Calculated properties

Compound & Symmetry & System & Functional & Remark & Hole mass (harmonic mean over directions) [m_e] \\
\hline
otavite (CdCO3) & R-3c & +0.75% biaxial strain in the (10-10) plane & PBE & doubtful & 1.776 \\